| crystal | space group | case | theory | mean atomic volume [A^3/atom] |
|---|---|---|---|---|
| CrNi | Pmma | - | DFT-PBEsol | 10.7 |
| CoAl$_{2}$ | P4/mmm | - | HISS | 14.2 |
| Hf2S | P63/mmc | +2.4% uniaxial strain along [11-20] | AM05 | 19.0 |
| Au$_{2}$YSi$_{2}$ | I4/mmm | - | r2SCAN+SOC | 18.3 |